Computed values

formula	space group	theory	CIELAB lightness L*	a* value	colour coordinate b*	CIELAB chroma C*
monoclinic PdRh2Te6	C2/m, no. 12	r2SCAN+rVV10	80	-1	0.00	1
Nd2Al3Ge4	Cmce	r2SCAN	83	0.00	1	1
trigonal Ti8C3P2N3	P-3m1, no. 164	r2SCAN	76	5	5	7
monoclinic La3Mg3Ni2	C2/m, no. 12	r2SCAN	80	-1	5	5
TiMnB	P-62m	r2SCAN	76	6	0.00	6
cubic Lu4PdGa12	Im-3m, no. 229	r2SCAN	83	1	-2	2
tetragonal Ni2PtAl	P4/mmm, no. 123	r2SCAN	84	-1	2	2
tetragonal CrMn6GaN2	P4/mmm, no. 123	r2SCAN	72	0.00	0.00	0.00